First-principles data

We ran DFT (r2SCAN) on CaCd$_4$Se$_4$Te in No. 8 (remark: doubtful: the cell and its end members may not have kept one structure) and found that its mixing energy relative to Ca$_5$Se$_4$Te and Cd$_5$Se$_4$Te in the I4/m structure is 5.271 meV per atom.